DFT results

Q: What does DFT-r2SCAN give for an O atom (bonded to 1 In, 1 Ga and 1 Zn; 2.93 Å from the defect) at an O vacancy holding one H (charge -1; as H on metal; the missing O was bonded to 2 In, 1 Ga and 1 Zn; nearest metals Zn at 2.1 Å, Ga at 2.2 Å, In at 2.6 Å, Ga at 3.2 Å and In at 3.2 Å) in InGaZnO4 in a low-density amorphous state at 4.75 g/cm³ (remark: such values missed their lab check; a learned potential made the glass; it may ionize in a larger cell; metals trap two of the electrons, and in HSE06 such forms are almost never as stable as charge +1; includes a lasting rearrangement of the glass)?
A: The ¹⁷O QCC (C_Q) is 4.23 MHz and the EFG asymmetry parameter η is 0.77.

Task: estimate the LAK on r2SCAN geometries result for an O atom (bonded to 1 Ga and 3 Zn; 3.83 Å from the defect) at interstitial H (charge +1; as a hydroxyl; nearest metals Ga at 2.5 Å, Zn at 2.5 Å, Zn at 2.5 Å, Zn at 2.6 Å and Zn at 2.9 Å) in amorphous In-Ga-Zn oxide (In:Ga:Zn = 1:1:4) (remark: such values missed their lab check; a learned potential made the glass).
Answer: ¹⁷O QCC (C_Q) 2.28 MHz

Q: What does LAK on r2SCAN geometries give for an O atom (bonded to 3 In and 1 Zn; 3.90 Å from the defect) at an O vacancy holding two H (charge 0; as two H on metals; the missing O was bonded to 4 In and 1 Zn; nearest metals Zn at 1.7 Å, In at 2.4 Å, In at 2.6 Å, In at 2.7 Å and In at 2.7 Å) in amorphous In-Zn oxide (In:Zn = 5:1) (remark: such values missed their lab check; a learned potential made the glass)?
A: The ¹⁷O QCC (C_Q) is -2.99 MHz.

Task: estimate the r2SCAN with semicore states result for an O atom (bonded to 1 Ga and 2 Zn at 1.82 to 2.07 Å) in amorphous mixed oxide of indium, gallium and zinc in the atomic proportions 1:3:2 (non-defective cell, melt-quench realization 4) (remark: such values missed their lab check; a learned potential made the glass).
Answer: ¹⁷O QCC (C_Q) -2.80 MHz